Simulation summary

Formula & Case & Method & Remark & Zero-field surface-normal polarization of the local structure at mid-thickness (cubic fluorite taken as P = 0) [μC/cm²] & Electric displacement field (D) at the film midplane [μC/cm²] & out-of-plane lattice strain in the center of the film relative to bulk under the same in-plane strain [%] & Bulk-averaged out-of-plane polar cation–anion offset Δz$_{bulk}$ [Å] \\
\hline
short-circuited RuAl(110)/Hf$_{0.5}$Zr$_{0.5}$O$_2$(001)/RuAl(110) capacitor with a ferroelectric Pca2_1 film & d = 8 cation planes, ordered, CsCl-type RuAl strained to the film, ideal abrupt interfaces, one domain, P counted from cubic fluorite, top-interface coverage of 1/2 added N per outermost cation, polarized toward the top interface & r²SCAN+rVV10 & not checked against measurements & 52.3 & 51.7 & 0.0 & 0.29 \\